DFT results

compound & symmetry & method & remark & result \\
\hline
HfRhPt & P63/mmc, no. 194 & vdW-DF-cx & - & ΔHf -0.95 eV/atom \\
Z phase (TaCrN) & - & DFT (PBEsol) & - & DOS within ~0.2 eV of EF 0.343 states/eV per atom \\
Hg2ZnSeTe2 & I-4m2, no. 119 & DFT (LDA) & without LO-TO splitting & ω_max(Γ) 187 cm⁻¹ \\
Ag2TiInO4 & C2/m, no. 12 & DFT (PBEsol) & not the ground state & average of the 6 shortest interatomic distances from the Ti site 2.053 Å \\